Calculated properties

- tetragonal Cs2RbMn2F7 (space group No. 139), T = 300 K: r2SCAN+U κL along a 1.9 W/m·K, lattice thermal conductivity κl in the b direction 1.9 W/m·K, phonon thermal conductivity parallel to c 0.93 W/m·K
- rhombohedral Zr3Al4C6 (space group No. 166), T = 600 K: r2SCAN (remark: metallic, and in good metals electrons carry most of the heat; by r2SCAN, their part is 20 W/(m K) at 300 K; the lattice part leaves out scattering by electrons, so may be too high) κL along a 13 W/m·K, lattice thermal conductivity κl in the b direction 13 W/m·K, phonon thermal conductivity parallel to c 4.4 W/m·K
- tetragonal CaLaAlO4 (space group No. 107), T = 600 K: r2SCAN κL along a 4.2 W/m·K, lattice thermal conductivity κl in the b direction 4.2 W/m·K, phonon thermal conductivity parallel to c 2.7 W/m·K
- tetragonal WGe2 (space group No. 139), T = 600 K: r2SCAN (remark: metallic, and in good metals electrons carry most of the heat; by r2SCAN, their part is 27 W/(m K) at 300 K; the lattice part leaves out scattering by electrons, so may be too high) κ_lat 8.0 W/m·K, isotope-pure lattice thermal conductivity (LTC) 8.5 W/m·K, lattice thermal conductivity κL for 100 nm grains 6.5 W/m·K, lattice thermal diffusivity 3.0 mm²/s, CV 2.71 MJ/(m³ K), heat-capacity-weighted relative anharmonic linewidth (% of phonon frequency) 1.0
- trigonal BaAs2O6 (space group No. 162), T = 300 K: r2SCAN κL along a 14 W/m·K, lattice thermal conductivity κl in the b direction 14 W/m·K, phonon thermal conductivity parallel to c 5.3 W/m·K
- Mg3Fe2O7 (space group Cmc21), at 600 K: r2SCAN+U κL along a 2.4 W/m·K, lattice thermal conductivity κl in the b direction 2.5 W/m·K, phonon thermal conductivity parallel to c 2.3 W/m·K
- orthorhombic Cs5Nb2S4Cl9 (space group No. 71), T = 300 K: r2SCAN+rVV10 κ_lat 0.66 W/m·K, isotope-pure lattice thermal conductivity (LTC) 0.66 W/m·K, lattice thermal conductivity κL for 100 nm grains 0.54 W/m·K, lattice thermal diffusivity 0.51 mm²/s, CV 1.28 MJ/(m³ K), heat-capacity-weighted relative anharmonic linewidth (% of phonon frequency) 3.9
- orthorhombic Rb2CoO3 (space group No. 64), T = 300 K: r2SCAN+U κL along a 2.2 W/m·K, lattice thermal conductivity κl in the b direction 1.2 W/m·K, phonon thermal conductivity parallel to c 1.4 W/m·K